Simulation summary

| Compound | Symmetry | Case | Functional | Density of states within about 0.4 eV of the Fermi energy [states/eV per atom] |
|---|---|---|---|---|
| YRh3P | I4mm | P_i[0], calculated in a cell of 25 atoms | PBEsol | 0.508 |